Formula	Symmetry	Case	Theory	Energy of substitution [eV]
rock-salt MgSe	Fm-3m	Sn substituting for Mg, 1 in 27	PBEsol	2.03